compound; system; method; remark; ΔW_sep per solute atom (Rice-Wang), as-cleaved solute site, negative for embrittlement [eV]; segregation-induced change in ideal work of fracture per unit area, solute staying at its as-cleaved site [J/m^2]
sigma-9 (114)[1-10] symmetric tilt grain boundary in bcc W containing P; area per solute atom of 0.85 nm²; r2SCAN meta-GGA; only its sign was checked against measurements; -1.36; -0.26